First-principles data

Within DFT-r2SCAN, the (100) surface of Sr2GeO4 (space group P21/m) (10.8 Å film) is found to have an electron affinity of 2.1 eV.
Within MS2, Ti4Bi3Sb (space group #146) (remark: doubtful: it includes the strain energy of another functional's geometry) is found to have a formation energy per atom of -0.3 eV per atom.
A (001) slab of Ba3Ga2Si4 (space group #12) (8.8 Å thick layer) was studied in DFT (LDA) (remark: doubtful: it includes the strain energy of another functional's geometry), where its specific surface energy equals 0.7 J/m^2.
Beryllium replacing platinum in Pt3In2 (space group #194) (sublattice concentration 1/24) was studied in DFT-r2SCAN (remark: doubtful), where its ΔE_sub equals 0.5 eV.
Within DFT-r2SCAN, a (100) slab of B19 TiAu (space group #51) (4.6 Å thick layer) is found to have a specific surface energy of 1.6 J/m^2.
MoCo5Pt6 (space group #71) was studied in PET-OMat-S (machine-learned potential) (remark: without LO-TO splitting), where its maximum zone-center phonon frequency (no LO-TO splitting) equals 234 1/cm.
Scandium replacing copper in CaCuO2 (space group #123) (sublattice concentration 1/8) was studied in r2SCAN+D3(BJ), where its average DOS within approximately ±0.4 eV of the Fermi level equals 0.152 states/eV per atom.
Within OFR2, tantalum replacing niobium in TiNbWAl9 (space group #8) (sublattice concentration 1/5) is found to have an average DOS within approximately ±0.4 eV of the Fermi level of 0.255 states/eV per atom.
Within HSEsol, ScCu5 (space group #191) is found to have a bulk modulus of 124 GPa.
S substituting for Br (2-fold site) in TlPbBr3 (space group Cmcm) (1 in 18) was studied in DFT-r2SCAN, where its ΔE_sub equals 2.4 eV.
Within TM, bromine replacing selenium in 2H-niobium(IV) selenide (space group #194) (sublattice concentration 1/16) (remark: doubtful: it includes the strain energy of another functional's geometry) is found to have a ΔE_sub of -0.7 eV.
V7Ge (space group #139) was studied in DFT-r2SCAN, where its lattice parameter a equals 4.231 angstrom and its lattice parameter c equals 11.95 angstrom.
Within DFT-PBEsol, YAuBi2 (space group #123) is found to have an average DOS within approximately ±0.4 eV of the Fermi level of 0.476 states/eV per atom.
Ba3Hf2MnO9 (space group P-3m1) was studied in PBEsol+DMFT, where its largest long-lived d-shell local moment in the paramagnetic state equals 2.978 μ_B and its max. instantaneous d moment equals 3.179 μ_B.
Within DFT-PBEsol, a (110) slab of MgYNiCu (space group #216) (9.2 Å thick layer) (remark: doubtful: the k-mesh, or the interpolation on it, may be too coarse) is found to have an average DOS within approximately ±0.2 eV of the Fermi level of 0.723 states/eV per atom.
Within DFT-PBEsol, Sb substituting for Te (site 3 of 3) in Pb2SeTe (space group Pm) (1 in 6) is found to have a ΔE_sub of 1.1 eV.